Calculated properties

LDA gives substitutional Rh on the Co site in AuCoS₂ in No. 166 (1 in 7) a calculated ε(lowest unoccupied) − ε(highest occupied) of 0.172 eV. HSE06 predicts that a neutral Sn vacancy (site 3 of 3) in Sn3Ge2Si7 in P3m1 (48-atom cell) has a calculated ε(lowest unoccupied) − ε(highest occupied) of 0.000 eV. HSE06 predicts that As substituting for Sn (6-fold site) in Sn3F8 in P21/c (1 in 12) has a calculated ε(lowest unoccupied) − ε(highest occupied) of 1.572 eV and a total magnetic moment per cell of 1 Bohr magnetons. AM05 gives a neutral Ca vacancy in SrCaTe4 in P4/nbm (24-atom cell) a calculated ε(lowest unoccupied) − ε(highest occupied) of 0.000 eV. PBEsol gives Re substituting for Ge in chalcopyrite ZnGeP2 in I-42d (1 in 8) a calculated ε(lowest unoccupied) − ε(highest occupied) of 0.000 eV. LDA predicts that substitutional Nb in Si-III (1 in 64) has a calculated ε(lowest unoccupied) − ε(highest occupied) of 0.000 eV. PBEsol gives I substituting for S (next to 4 Cd) in Cd3Hg2ZnS6 in P3m1 (1 in 18) a calculated ε(lowest unoccupied) − ε(highest occupied) of 0.000 eV and a calculated widest gap in the density of states around E_F of 0.318 eV. r2SCAN+rVV10 predicts that P substituting for Se (site 1 of 3) in WMoSe3Te in P-3m1 (1 in 24) has a calculated ε(lowest unoccupied) − ε(highest occupied) of 0.000 eV. PBEsol predicts that substitutional Re on the Ag site in tetragonal AgInSe₂ (1 in 10) has a calculated ε(lowest unoccupied) − ε(highest occupied) of 0.000 eV. HSE06 gives a neutral Bi vacancy (site 4 of 4) in GeBi₄S₇ in No. 8 (36-atom cell) a calculated ε(lowest unoccupied) − ε(highest occupied) of 0.703 eV, a total magnetic moment per cell of 1 Bohr magnetons and a largest on-site spin moment of 0.204 Bohr magnetons. PBEsol gives In₆Ga₂P₂As₅Te in No. 156 (far pair) a calculated ε(lowest unoccupied) − ε(highest occupied) of 0.000 eV. r2SCAN+rVV10 gives substitutional S on the P site (site 3 of 3) in In₇NP₆ in No. 8 (1 in 12) a calculated ε(lowest unoccupied) − ε(highest occupied) of 0.000 eV. HSE06 predicts that a neutral Bi-on-Ca antisite defect in SrCaAgBi in No. 216 (32-atom cell) (remark: doubtful: the k-mesh, or the interpolation on it, may be too coarse) has a calculated ε(lowest unoccupied) − ε(highest occupied) of 0.038 eV, a total magnetic moment per cell of 3 Bohr magnetons and a largest on-site spin moment of 0.237 Bohr magnetons. r2SCAN predicts that La6SiGe2Se3 in P-1 has a calculated ε(lowest unoccupied) − ε(highest occupied) of 0.000 eV. HSE06 predicts that a neutral B vacancy in Ga4BP5 in R3m (40-atom cell) has a calculated ε(lowest unoccupied) − ε(highest occupied) of 0.000 eV and a largest on-site spin moment of 0.145 Bohr magnetons. DD-RSH-CAM predicts that SrB₂PbO₆ in No. 148 has a calculated ε(lowest unoccupied) − ε(highest occupied) of 5.342 eV. PBEsol0 gives Sc₇NiBr₁₂ in No. 148 a calculated ε(lowest unoccupied) − ε(highest occupied) of 1.802 eV and a largest on-site spin moment of 0.661 Bohr magnetons. HISS gives ZrTe₅ in No. 63 (remark: doubtful) a calculated ε(lowest unoccupied) − ε(highest occupied) of 0.140 eV. r2SCAN+D3(BJ)-ATM predicts that substitutional As on the Si site in stishovite (SiO₂) (1 in 8) has a calculated ε(lowest unoccupied) − ε(highest occupied) of 0.000 eV. SCAN predicts that In5Ga2As7 in Cm has a calculated ε(lowest unoccupied) − ε(highest occupied) of 0.000 eV. PBEsol gives Ga substituting for Ge (site 5 of 5) in Ge5Si in P-1 (1 in 20) a calculated ε(lowest unoccupied) − ε(highest occupied) of 0.000 eV. PBEsol predicts that substitutional Zr on the Hg site in Cu₂HgSnTe₄ in No. 121 (1 in 4) has a calculated ε(lowest unoccupied) − ε(highest occupied) of 0.000 eV. HSE06 predicts that a neutral Ga vacancy in Ga2TaSbO8 in Cmmm (24-atom cell) has a calculated ε(lowest unoccupied) − ε(highest occupied) of 1.853 eV, a total magnetic moment per cell of 3 Bohr magnetons and a largest on-site spin moment of 0.838 Bohr magnetons. r2SCAN+D3(BJ) gives substitutional Sc on the Te site in a sheet of Te₂As₂Se (1 in 24) a calculated ε(lowest unoccupied) − ε(highest occupied) of 0.000 eV. PBEsol gives neutral Li in an interstitial position in double perovskite Cs₂NaSbCl₆ in No. 225 (30-atom cell) a calculated ε(lowest unoccupied) − ε(highest occupied) of 0.725 eV. HSE06 predicts that a neutral C vacancy in calcite-type MnCO₃ (40-atom cell) has a calculated ε(lowest unoccupied) − ε(highest occupied) of 0.000 eV, a total magnetic moment per cell of 2 Bohr magnetons and a largest on-site spin moment of 4.605 Bohr magnetons. rVV10 predicts that In₉Ga₃SbSe₁₁ in No. 8 (close pair) has a calculated ε(lowest unoccupied) − ε(highest occupied) of 0.165 eV. HSE06 predicts that a neutral Ga-on-Al antisite defect (site 2 of 2) in ordered Ga₀.₂₅Al₀.₇₅As in No. 121 (32-atom cell) has a calculated ε(lowest unoccupied) − ε(highest occupied) of 2.062 eV. HSE06 gives a neutral O vacancy (next to 4 La) in La₆IrO₁₂ in No. 148 (38-atom cell) a calculated ε(lowest unoccupied) − ε(highest occupied) of 1.744 eV, a total magnetic moment per cell of 4 Bohr magnetons and a largest on-site spin moment of 1.089 Bohr magnetons. PBEsol predicts that Cd₂HgZn₂Se₅ in No. 160 has a calculated ε(lowest unoccupied) − ε(highest occupied) of 0.113 eV. HSE06 gives substitutional Ti on the Hf site (site 1 of 3) in Hf₅RuZn₄ in No. 123 (1 in 20) a calculated ε(lowest unoccupied) − ε(highest occupied) of 0.000 eV. PBEsol predicts that a neutral Al vacancy (site 1 of 3) in Al6PAs5 in P-4m2 (48-atom cell) has a calculated ε(lowest unoccupied) − ε(highest occupied) of 0.000 eV.